crystal & case & theory & remark & stable charge across the gap of GaAs [e] \\
\hline
As dangling bond (backed by two Ga) with added F near the interface of Al2O3 on As-terminated GaAs(001) & in the GaAs, 0.7 Å away from interface 1 with Al₂O₃, top (001) face, arsenic termination & r2SCAN & one site in one model; shallow levels aren't counted; a lower structure may be missing; the passivant doesn't stay bonded at the defect; the defect moves or rebonds away from this site & 0.00 \\